Calculations on W2Ni3Ir4 (space group C2/m, monoclinic) with r²SCAN yield a calculated band gap with spin-orbit coupling of 0.00 eV. With r²SCAN, we obtain for ScHf2Zr (space group R3m, rhombohedral) a calculated band gap with spin-orbit coupling of 0.00 eV. With r²SCAN+U, we obtain for Ba3Fe2SnO9 (space group P-3m1) a calculated band gap with spin-orbit coupling of 0.00 eV. Calculations on V12Ge3Sb (space group Pmmm, orthorhombic) with r²SCAN yield a calculated band gap with spin-orbit coupling of 0.00 eV. With r²SCAN, we obtain for Fe2MnSb (space group Fm-3m) a calculated band gap with spin-orbit coupling of 0.00 eV. Calculations on GaSb4Te7 (space group P-3m1, trigonal) with r²SCAN+rVV10 yield a calculated band gap with spin-orbit coupling of 0.00 eV. With r²SCAN, we obtain for Ta3Mn8Al (space group P3m1) a calculated band gap with spin-orbit coupling of 0.00 eV. Calculations on La4Pt2Ag5 (space group P2/m, monoclinic) with r²SCAN yield a calculated band gap with spin-orbit coupling of 0.00 eV.